## ZnInAlSe<sub>4</sub> [I-4], (001) surface plane
band alignment in G0W0 (on r2SCAN's bands) results
ionisation energy by G0W0 at the most stable face: 6.91 eV
electron affinity by G0W0: 4.08 eV

## ZnAs2O4 [P21/c], (001) surface
band alignment in G0W0 (on r2SCAN's bands) results
ionisation energy by G0W0 at the most stable face: 7.52 eV
electron affinity by G0W0: 1.71 eV

## AgZn2AlSe4 [I-42m], (110) surface
band alignment in G0W0 (on r2SCAN's bands) results
ionisation energy by G0W0 at the most stable face: 6.87 eV
electron affinity by G0W0: 4.32 eV

## MgSnI<sub>4</sub> [C2/m], (100) surface plane
band alignment in G0W0 (on r2SCAN's bands) results
ionisation energy by G0W0 at the most stable face: 6.65 eV
electron affinity by G0W0: 3.28 eV

## MgZnSnSe<sub>4</sub> [I-4], (110) surface plane
band alignment in G0W0 (on r2SCAN's bands) results
ionisation energy by G0W0 at the most stable face: 7.30 eV
electron affinity by G0W0: 4.95 eV

## SrOsO5 [P212121], (100) surface
band alignment in G0W0 (on r2SCAN's bands) results
ionisation energy by G0W0 at the most stable face: 7.10 eV
electron affinity by G0W0: 3.93 eV

## BaNb2O6 [Pbam], (010) surface
band alignment in G0W0 (on r2SCAN's bands) results
ionisation energy by G0W0 at the most stable face: 6.76 eV
electron affinity by G0W0: 2.40 eV

## ThNCl [P4/nmm], (001) surface plane
band alignment in G0W0 (on r2SCAN's bands) results
ionisation energy by G0W0 at the most stable face: 6.65 eV
electron affinity by G0W0: 2.56 eV

## ilmenite-type TlSbO3 [R-3], (0001) surface
band alignment in G0W0 (on r2SCAN's bands) results
ionisation energy by G0W0 at the most stable face: 6.33 eV
electron affinity by G0W0: 2.19 eV

## ZnTeO<sub>4</sub> [P2<sub>1</sub>/c], (011) surface plane
band alignment in G0W0 (on r2SCAN's bands) results
ionisation energy by G0W0 at the most stable face: 9.04 eV
electron affinity by G0W0: 6.19 eV

## PdS6Cl2 [P21/c], (100) surface
band alignment in G0W0 (on r2SCAN's bands) results
ionisation energy by G0W0 at the most stable face: 7.78 eV
electron affinity by G0W0: 4.48 eV

## WOS<sub>2</sub> [Pmn2<sub>1</sub>], (010) surface plane
band alignment in G0W0 (on r2SCAN's bands) results
ionisation energy by G0W0 at the most stable face: 8.00 eV
electron affinity by G0W0: 6.45 eV